First-principles data

tantalum atom replacing nickel at the Σ3 [1-10](112) symmetric tilt grain boundary in NiAl of CsCl type, substitutional at a Ni site 1.3 Å from the GB plane, one solute per 0.80 nm²
functional: DFT (r2SCAN)
remark: not checked against measurements
segregation energy from a substitutional site in bulk NiAl (negative if bound): -0.66 eV

AlFI2(ads) → AlI2(ads) + F(ads) on IrAl(110) with mixed Al/Ir termination
functional: harmonic transition-state theory on r2SCAN+rVV10//rev-vdW-DF2
remark: the same calculation in rev-vdW-DF2 missed its lab check on barriers; further bonds break past the saddle
log10 of the forward rate constant in s⁻¹ (200 °C): -5.0
log10 of the forward rate constant in s⁻¹ (300 °C): -1.9
log10 of the forward rate constant in s⁻¹ (400 °C): 0.2
log10 of the backward rate constant in s⁻¹ (300 °C, per site at unit coverages): 11.4
log10 of the reaction probability per collision from the gas (300 °C): 0.0

polar orthorhombic (Pca21) ZrO2 with Al on 3.12% of the cation sites and Ta on 3.12% of the cation sites, stress-free, one quasi-random Zr30AlTaO64 cell, lowest unconstrained path found for polarization reversal in 32 formula units
functional: HSE06 on r2SCAN+rVV10 geometries
computed band gap (at the transition state): 5.53 eV

C14 CdCu2
functional: TASK
remark: not checked against measurements
ballistic conductance per area (across the (0001) plane): 0.699 ×10¹⁵ S/m²
ballistic conductance per area (across the (10-10) plane): 0.804 ×10¹⁵ S/m²
ballistic conductance per area (across the (11-20) plane): 0.831 ×10¹⁵ S/m²
ballistic conductance per area (across the (10-11) plane): 0.793 ×10¹⁵ S/m²
ballistic conductance per area (mean over all planes): 0.790 ×10¹⁵ S/m²

unpassivated germanium (100) in the p(2×2) tilted-dimer structure, Si atom (in H8NSi3; bonded to 3 H and N; Si-N 1.75 Å) of reacted trisilylamine (split into H8NSi3 (on Ge) and H (on Ge)), 0.78 nm⁻² coverage
functional: HSE06 ΔSCF on r2SCAN+rVV10 geometries
remark: not checked against measurements; other products may be lower
core-level Si 2p3/2 binding-energy shift (relative to Si bonded to 3 H and N in gaseous SiH3(NSi2H6)): -1.04 eV

W [Im-3m], in uniaxial strain normal to (111), lateral lattice held
functional: DFT (r2SCAN)
strain energy (at 36% tensile strain): 1453.6 meV/atom
strain energy (at 39% tensile strain): 1611.0 meV/atom

CHOH(a) → COH(a) + H(a) step on the C49-TiSi2(021) slab terminated by Si (bulk cell with a < c < b)
functional: rev-vdW-DF2
remark: not checked against measurements
reaction energy (each species adsorbed separately): -0.01 eV

ion-pair production in the gas phase (e + InH(OH2) → In(OH2)⁺ + H⁻ + e)
functional: PBE0-D3(BJ)//ωB97X-D3(BJ)
remark: not checked against measurements
thermochemical threshold energy at 0 K: 7.00 eV

4H-SiC, oxygen-nitrogen pair (O_i–N_i), 4H polytype, charge 0, spin 1/2, about Cs symmetry, nucleus: Si with 4 C at 1.84 to 1.89 Å, 2.67 Å from the atom with the most spin, mean of 2 alike
functional: hybrid DFT (HSE06)
remark: this charge is never the stable one; the isotropic part lacks core polarization
isotropic ²⁹Si hyperfine coupling a: -88.3 MHz
axial ²⁹Si hyperfine coupling b (A∥ = a + 2b): -15.9 MHz

dissociation of cyclo[C(CH3)(SiI)CHCHCHCH]* into cyclo[C(CH3)(Si)CHCHCHCH]* and I* on the Si-terminated PtSi(011) surface (axes b < a < c)
functional: RPBE//rev-vdW-DF2
remark: the saddle has no imaginary mode on a rigid slab
activation barrier from the adsorbed reactant: 0.00 eV

diamond cubic Si [Fd-3m, no. 227], interstitial scandium (Sc_i), charge +1, spin 1, about C3v symmetry, nucleus: Si with 4 Si at 2.35 to 2.36 Å, 4.53 Å from the atom with the most spin, mean of 6 alike
functional: hybrid DFT (HSE06)
remark: the ground state is unsure; the isotropic part lacks core polarization
isotropic ²⁹Si hyperfine coupling a: -12.3 MHz
axial ²⁹Si hyperfine coupling b (A∥ = a + 2b): -0.18 MHz

AbA BaB stacking configuration of the H-WSTe-on-MoSe2 bilayer (Te-W-S, Te facing MoSe2), sites labeled bottom to top, uppercase for anions and lowercase for cations, strained to the same lattice parameter
functional: r2SCAN+rVV10
remark: not checked against measurements
valence band maximum relative to the vacuum above (at Γ): -5.944 eV
share of the valence band maximum on layer 1 from the bottom: 2 %
share of the valence band maximum on layer 2 from the bottom: 98 %
conduction band minimum relative to the vacuum above (at K): -5.433 eV
share of the conduction band minimum on layer 1 from the bottom: 100 %
share of the conduction band minimum on layer 2 from the bottom: 0.00 %

the gas-phase dissociative ionization e⁻ + BH2(NCO) → BH(NCO)⁺ + H + 2 e⁻
functional: B2GP-PLYP-D3(BJ)//ωB97X-D3(BJ)
remark: not checked against measurements
thermochemical threshold energy at 0 K: 11.22 eV

reaction of the OH⁻ anion with GeH2(OH)–SiH3 (model compound for SiGe) that cleaves the Ge–Si linkage in water, 3 additional explicit water molecules, 1 M etchant, associative mechanism
functional: r2SCAN-D4/SMD//B3LYP-D4
remark: this method missed its lab check; the change with temperature is unreliable; ωB97M-V's barriers for Ge and SiGe are far above those from measured etch rates
log10 of the Eyring rate per bond in s⁻¹ (80 °C, 1 mol/L of etchant): -1.9

H interstitial near the SiO2/4H-SiC(1-100) interface, 2.3 Å from interface 1 in a-SiO2, bonded to 1 O for q = +1 and to 1 O for q = -1
functional: hybrid DFT (HSE06)
remark: one site in one model; the H stays a proton, with its electrons on the stack's own atoms
net spin moment (charge state 0): 1 μB
length of the H atom's shortest bond, to O (charge state 0): 0.964 Å
intrinsic atomic orbital (IAO) charge of the H atom (charge state 0): 0.40 e
largest Hirshfeld spin of one atom, on C (charge state 0): 0.57 μB

Ru [P63/mmc, no. 194], Mg solute–vacancy exchange jump into a neighboring Ru site, migration path of 2.64 Å, initial-to-final site vector (0.33, 0.67, 0.5) in crystal coordinates
functional: r2SCAN + a wind-force scattering model
remark: this method missed its lab check; its sign is often wrong in transition metals
electron-wind coefficient K, the wind's effective charge times the resistivity (negative if pushed along the electron flow) (current along the jump): 42 μΩ cm
electron-wind coefficient K, the wind's effective charge times the resistivity (negative if pushed along the electron flow) (current along c): 48 μΩ cm
electron-wind coefficient K, the wind's effective charge times the resistivity (negative if pushed along the electron flow) (current across c): 31 μΩ cm

gas-phase reaction [MgPh2]2 → 2 MgPh2
functional: PBE0-D3(BJ)
remark: not checked against measurements
dissociation enthalpy at 298 K: 149.9 kJ/mol
reaction entropy at 298 K and 1 bar: 188 J/(mol K)

PCl3 adsorbed on bare Cu(111), coverage 1.14 per nm², intact
functional: vdW-DF2
remark: the same calculation in r2SCAN+rVV10 missed its lab check; at best metastable, as a reacted form is lower in r2SCAN+rVV10
adsorption energy (negative if bound): -0.50 eV

reaction H2* + Cl* → HCl* + H* on Si-terminated MnP-type RhSi(011) (axes b < a < c)
functional: rev-vdW-DF2
remark: this method missed its lab check
activation barrier from the separately adsorbed reactants: 1.01 eV

isolated slab with 8 metal-atom layers built from bulk ferroelectric Pca21 Hf0.5Zr0.5O2 in the (011) orientation, polar axis: c, ordering: alternate Hf/Zr planes, positive face: F⁻ added, negative face: O → F, count on each face: 1 per 37 Å² cell
functional: r2SCAN+rVV10
remark: not checked against measurements; rough, as the bare film leaves this phase
energy change from the bare film (per pair of charges put on the faces, taking up HF and giving off H2O, negative if favorable): -2.327 eV

gaseous SiF4(NHMe2), name: (dimethylamine)tetrafluorosilicon
functional: ωB97M-V without VV10//ωB97X-D3(BJ)
dipole moment: 6.27 D

baddeleyite-type HfO2, rhodium substituting for hafnium (Rh_Hf), net spin moment: 1 μB for charge -4, 0 μB for charge -5
functional: DD-r2SCAN
remark: one charge is never the lowest (negative U); the host also self-traps holes; such values missed their lab check
emission width at 0 K (hole capture at charge -5): 0.42 eV

gas-phase fragmentation [MnI(CO)]⁺ → [MnI]⁺ + CO
functional: ωB97M-V//ωB97X-D3(BJ)
remark: not checked against measurements
dissociation energy at 0 K: 1.09 eV

gas-phase oxidative addition Ru(tmm)(CO)2 + HI → RuH(tmm)I(CO)2, tmm: trimethylenemethane
functional: transition-state theory with Eckart tunneling on PBE0-D3(BJ)//ωB97X-D3(BJ)
remark: the same calculation in ωB97M-V missed its lab check on rates; in ωB97M-V at 300 °C it's limited by the product's own Gibbs energy, so only an upper bound; a species has a lower, rearranged form; needs a change of spin, so may be far slower; overstated, as the saddle lies below the reactants; may be far slower at low pressure; a species is a high-lying triplet, not what would really form
log10 of the rate constant in cm³ molecule⁻¹ s⁻¹ (100 °C, singlet path, high-pressure limit): -16.0
log10 of the rate constant in cm³ molecule⁻¹ s⁻¹ (200 °C, singlet path, high-pressure limit): -15.1
log10 of the rate constant in cm³ molecule⁻¹ s⁻¹ (300 °C, singlet path, high-pressure limit): -14.5
log10 of the rate constant in cm³ molecule⁻¹ s⁻¹ (400 °C, singlet path, high-pressure limit): -14.0